LAK with a full core hole on r²SCAN geometries gives an O atom (neighbours Ga at 1.83 Å (which has 5 O), Ga at 1.83 Å (5 O), Ga at 1.95 Å (5 O)) in amorphous-phase Ga2O3 (non-defective cell, melt-quench realization 1, spectrum broadened by 1 eV, photon energies calibrated using the experimental ZnO peak) (remark: such values missed their lab check; a learned potential made the glass) an oxygen K-edge XAS onset (0.25 Mb cross-section threshold) of 533.11 eV, an absorption-weighted mean photon energy ⟨E⟩ at the O K edge from 528 to 548 eV of 539.37 eV, an energy position of peak 1 of 4 in the O K-edge X-ray absorption near-edge structure of 535.2 eV, an energy of the 2nd of 4 peaks in the O K-edge XANES of 538.8 eV, an O K-edge absorption peak energy (3rd of 4 peaks) of 540.4 eV and an O K-edge XAS peak position (4th of 4 peaks) of 545.0 eV.